Calculated properties

HSE06 run on RbSmO2 (R-3m), electrons finished: absolute Seebeck coefficient S(T = 300 K) at doping level N = 1e+18 cm⁻³ = -528 μV K⁻¹, absolute Seebeck coefficient S(T = 300 K) at doping level N = 1e+19 cm⁻³ = -332 μV K⁻¹, absolute Seebeck coefficient S(T = 300 K) at doping level N = 1e+20 cm⁻³ = -150 μV K⁻¹, absolute Seebeck coefficient S(T = 300 K) at doping level N = 1e+21 cm⁻³ = -40 μV K⁻¹
HSE06+SOC run on MgSiO₃ post-perovskite (Cmcm), CB electrons finished: absolute Seebeck coefficient S(T = 300 K) at doping level N = 1e+18 cm⁻³ = -373 μV K⁻¹, absolute Seebeck coefficient S(T = 300 K) at doping level N = 1e+19 cm⁻³ = -186 μV K⁻¹, absolute Seebeck coefficient S(T = 300 K) at doping level N = 1e+20 cm⁻³ = -55 μV K⁻¹
r2SCAN+SOC run on RbCaBr₃ (Pnma), CB electrons finished: absolute Seebeck coefficient S(T = 300 K) at doping level N = 1e+18 cm⁻³ = -360 μV K⁻¹, absolute Seebeck coefficient S(T = 300 K) at doping level N = 1e+19 cm⁻³ = -173 μV K⁻¹, absolute Seebeck coefficient S(T = 300 K) at doping level N = 1e+20 cm⁻³ = -69 μV K⁻¹, absolute Seebeck coefficient S(T = 300 K) at doping level N = 1e+21 cm⁻³ = -68 μV K⁻¹
r2SCAN+SOC run on RbCaAs (P4/nmm), electrons finished: absolute Seebeck coefficient S(T = 300 K) at doping level N = 1e+18 cm⁻³ = -324 μV K⁻¹, absolute Seebeck coefficient S(T = 300 K) at doping level N = 1e+19 cm⁻³ = -144 μV K⁻¹, absolute Seebeck coefficient S(T = 300 K) at doping level N = 1e+20 cm⁻³ = -39 μV K⁻¹
HSE06+SOC run on Ta₂O₅ (Cm), CB electrons finished: absolute Seebeck coefficient S(T = 300 K) at doping level N = 1e+18 cm⁻³ = -644 μV K⁻¹, absolute Seebeck coefficient S(T = 300 K) at doping level N = 1e+19 cm⁻³ = -447 μV K⁻¹, absolute Seebeck coefficient S(T = 300 K) at doping level N = 1e+20 cm⁻³ = -258 μV K⁻¹, absolute Seebeck coefficient S(T = 300 K) at doping level N = 1e+21 cm⁻³ = -103 μV K⁻¹
HSE06+SOC run on BaYAgTe₃ (Cmcm), p-type transport finished: absolute Seebeck coefficient S(T = 300 K) at doping level N = 1e+18 cm⁻³ = 361 μV K⁻¹, absolute Seebeck coefficient S(T = 300 K) at doping level N = 1e+19 cm⁻³ = 180 μV K⁻¹, absolute Seebeck coefficient S(T = 300 K) at doping level N = 1e+20 cm⁻³ = 79 μV K⁻¹, absolute Seebeck coefficient S(T = 300 K) at doping level N = 1e+21 cm⁻³ = 21 μV K⁻¹
HSE06+SOC run on NaBa₃TaO₆ (R3̄c), CB electrons finished: absolute Seebeck coefficient S(T = 300 K) at doping level N = 1e+18 cm⁻³ = -593 μV K⁻¹, absolute Seebeck coefficient S(T = 300 K) at doping level N = 1e+19 cm⁻³ = -396 μV K⁻¹, absolute Seebeck coefficient S(T = 300 K) at doping level N = 1e+20 cm⁻³ = -206 μV K⁻¹, absolute Seebeck coefficient S(T = 300 K) at doping level N = 1e+21 cm⁻³ = -63 μV K⁻¹
HSE06+SOC run on Zr(AsO₄)F (C2/m), CB electrons finished: absolute Seebeck coefficient S(T = 300 K) at doping level N = 1e+18 cm⁻³ = -680 μV K⁻¹, absolute Seebeck coefficient S(T = 300 K) at doping level N = 1e+19 cm⁻³ = -484 μV K⁻¹, absolute Seebeck coefficient S(T = 300 K) at doping level N = 1e+20 cm⁻³ = -301 μV K⁻¹, absolute Seebeck coefficient S(T = 300 K) at doping level N = 1e+21 cm⁻³ = -141 μV K⁻¹